DFT results

crystal, case, theory, remark, result
"H-covered Si(001)-2×1, strained by +3.0% in its plane", "reaction H* + H* → H2(g) (recombinative desorption) at neighbouring atoms of two dimers in one row (Si-H and Si-H), 2.51 nm² cell", transition-state theory on HSE06-D3(BJ)//r2SCAN+rVV10, r2SCAN+rVV10 missed its lab check on barriers, log10 of the rate constant of crossing the barrier in s⁻¹ (400 °C) -3.3; log10 of the rate constant of crossing the barrier in s⁻¹ (600 °C) 0.7; log10 of the rate constant of crossing the barrier in s⁻¹ (800 °C) 3.2; log10 of the rate constant of crossing the barrier in s⁻¹ (1000 °C) 4.9
"Si₀.₅Ge₀.₅(001)-(2×1) at the Si in-plane lattice parameter (ε = −2.0%), otherwise clean", "reaction H* + H* → H2(g) (recombinative desorption) at neighbouring atoms of two dimers in one row (Si-H and Si-H), A = 2.36 nm² per surface cell", transition-state theory on r2SCAN+rVV10, this method missed its lab check on barriers; a higher saddle may lie on the way; one random arrangement of the alloy, log10 of the rate constant of crossing the barrier in s⁻¹ (400 °C) -5.2; log10 of the rate constant of crossing the barrier in s⁻¹ (600 °C) -0.7; log10 of the rate constant of crossing the barrier in s⁻¹ (800 °C) 2.1; log10 of the rate constant of crossing the barrier in s⁻¹ (1000 °C) 4.0
hydroxylated α-cristobalite SiO₂(101) with 4.9 single silanols per nm², "reaction O-Mo(NMe2)3* → O-MoH(NMe2)2* + MeN=CH2 (β-hydride elimination; following O-H* + Mo(NMe2)4 → O-Mo(NMe2)3* + HNMe2; the grafted Mo is bonded to one O of the surface), A = 1.63 nm² per surface cell", transition-state theory on r2SCAN+rVV10, not checked against measurements; the products lie above the transition state, log10 of the rate constant of crossing the barrier in s⁻¹ (100 °C) 2.9; log10 of the rate constant of crossing the barrier in s⁻¹ (200 °C) 4.9; log10 of the rate constant of crossing the barrier in s⁻¹ (300 °C) 6.2; log10 of the rate constant of crossing the barrier in s⁻¹ (400 °C) 7.2